Computed values

At the r2SCAN meta-GGA level, γ-Ge3N4 in Fd-3m (-2% uniaxial strain along [001]) shows a min. optical phonon freq. at Γ (imag. as negative) of 146.7 cm^-1.

At the HSE06 hybrid DFT level, In2AlP2Sb in P3m1 (remark: without LO-TO splitting) shows a maximum zone-center phonon frequency (no LO-TO splitting) of 359 cm^-1.

At the PET-OMAD-S+D3(BJ) (machine-learned potential) level, Mg₂SSe in No. 166 (+1% biaxial strain in the (0001) plane, other dimensions held) shows a min. optical phonon freq. at Γ (imag. as negative) of 138.2 cm^-1.

According to r2SCAN meta-GGA, AlGa₃As₃Sb in No. 160 (+1.2% shear strain between [0001] and [1-100]) (remark: without LO-TO splitting) has a maximum zone-center phonon frequency (no LO-TO splitting) of 341 cm^-1.

According to DFT-LDA, Zn₄NiSc in No. 187 has a density of states within about 0.2 eV of the Fermi energy of 0.492 states/eV per atom.

At the sX-LDA level, SnHgS in No. 31 shows an average volume per atom of 27.4 A^3/atom.

At the TM level, In₂AuSbTe₂ in No. 119 shows a theoretical E_gap of 0.00 eV.

At the r2SCAN+rVV10 level, Ni₂PdMn in No. 123 shows a total magnetic moment per atom of 1.37 μB/atom.

According to r2SCAN+SOC, GaNb₂P in No. 166 has a density of states within about 0.2 eV of the Fermi energy of 0.563 states/eV per atom and a mean Fermi velocity ⟨vF⟩ of 4.308 10⁵ m/s.

According to r2SCAN0, SrHfV2O8 in C2/m (+1.5% uniaxial strain along [001], other dimensions held) has a theoretical lowest direct bandgap of 5.724 eV.

At the r2SCAN+SOC level, YSbS₃ in No. 11 shows a formation energy from the elements of -1.34 eV/atom.

According to r2SCAN meta-GGA, Zn2SnSiN4 in I-4 has an electron effective mass m* of 0.21 m_0.

At the HSE06 hybrid DFT level, B₅N₃AsP in No. 38 (remark: doubtful: the cell and its end members may not have kept one structure) shows an E_mix (ref. B₅N₃P₂ and B₅N₃As₂, both Cm) of 12.87 meV/atom.

At the r2SCAN meta-GGA level, ScS₂ in No. 12 shows an average high-frequency dielectric constant of 8.009 and a mean long-wavelength refractive index of 2.830.

At the HSE12 level, Nb₂TaC₃ in No. 190 shows a density of states within about 0.4 eV of the Fermi energy of 0.300 states/eV per atom and an ω_max(Γ) of the simulation cell of 841.4 cm^-1.

At the PET-OMat-S (machine-learned potential) level, MoNbAl2 in P4/mmm shows a formation energy from the elements of -0.18 eV/atom.